Simulation summary

PBEsol+U predicts that trigonal Ba₂PbTi₃O₉ (P3m1) (remark: doubtful: it includes the strain energy of another functional's geometry) has a mixing energy relative to BaTiO₃ and PbTiO₃ in the R3m structure of -0.634 meV/atom.